Simulation summary

## Sc<sub>2</sub>MnTeO<sub>8</sub> (space group Cmmm), in the ferromagnetic phase
r2SCAN results
net magnetic moment: 0.25 μB per atom

## Mo4PtNi (space group P2/m)
r2SCAN results
density: 12.01 g/cm³
mean distance to the nearest neighbour: 2.605 Å
lattice constant a: 5.269 Å
lattice constant b: 4.155 Å
lattice constant c: 8.227 Å
β of the conventional cell: 101.8 °

## Re<sub>3</sub>Ge (space group I4/mmm)
PET-OMat-S (machine-learned potential) results
volume: 14.9 Å³ per atom

## PbZn<sub>7</sub>O<sub>8</sub> (space group P3m1), (0001) biaxial strain, ε = +3%
r2SCAN results
lattice constant a: 6.818 Å
lattice constant c: 5.234 Å
density: 6.249 g/cm³
mean distance to the nearest neighbour: 2.012 Å
shortest distance from O to its first shell of neighbours: 1.972 Å
longest distance from O to its first shell of neighbours: 2.046 Å

## Pd<sub>6</sub>Cu (space group R-3)
r2SCAN results
density of states within about 0.2 eV of the Fermi level: 1.740 states/eV per atom
shear modulus (Hill average): 43.80 GPa
Young's modulus (Hill average): 121.6 GPa
elastic constant C11: 260.2 GPa
elastic constant C12: 149.8 GPa
elastic constant C13: 134.2 GPa

## Pd2CuGe (space group Fm-3m)
BEEF-vdW results
lowest optical phonon at the zone centre (negative if imaginary): 121.1 cm⁻¹

## MnFe<sub>4</sub>Pt<sub>3</sub>Co<sub>4</sub> (space group Pmmm)
r2SCAN results
volume: 12.9 Å³ per atom

## InGaWO<sub>6</sub> (space group P-31c)
DD-RSH-CAM results
theoretical band gap: 4.95 eV

## Fe<sub>3</sub>Pt (space group P4/mmm)
LDA results
remark: doubtful: it includes the strain energy of another functional's geometry
formation energy: -0.01 eV per atom

## InGa3N3Sb (space group P3m1)
PBEsol results
lowest optical phonon at the zone centre (negative if imaginary): 31.04 cm⁻¹

## In3GaN4 (space group R-3m), at 2.5 GPa
PBEsol results
volume: 11.6 Å³ per atom

## Pb<sub>2</sub>Te<sub>3</sub> (space group P1)
PBEsol results
formation energy: -0.22 eV per atom